DFT results

[r2SCAN+rVV10//rev-vdW-DF2] Si2H6 on the Rh(111) surface at a hexafluoroacetylacetonate precoverage of 1.3 nm⁻², 1.57 nm² cell, hfac: hexafluoroacetylacetonate (remark: the same calculation in rev-vdW-DF2 missed its lab check on clean surfaces; it may split as it lands; the slab's lower magnetic state isn't used): adsorption energy (negative if bound) = -0.26 eV
[optB88-vdW//rev-vdW-DF2] H2O adsorbed on Al/Cu-terminated θ-CuAl2(101) (remark: the same calculation in rev-vdW-DF2 missed its lab check): adsorption energy (negative if bound) = -0.54 eV
[ωB97M-V//r2SCAN+rVV10] GeH4 adsorbed on chlorinated rutile TiO2(110) with 2.6 terminal and 2.6 bridging Cl per nm², coverage 0.87 × 10¹⁴ cm⁻², molecular state (remark: not checked against measurements; depends on the slab's thickness; at best metastable, as a reacted form is lower in r2SCAN+rVV10): adsorption energy (negative if bound) = -0.64 eV
[optB88-vdW//rev-vdW-DF2] SiH4 adsorbed on Ir(111) already carrying 7.8 Cl adatoms per square nanometre, surface cell area 1.03 nm² (remark: the same calculation in rev-vdW-DF2 missed its lab check on clean surfaces; a pose with a barely broken bond is lower; an adsorbed state may be short-lived; only a state on top of the layer, and a chemisorbed one may have been missed; it may split as it lands; the search may have missed a lower arrangement of the layer): adsorption energy (negative if bound) = -0.24 eV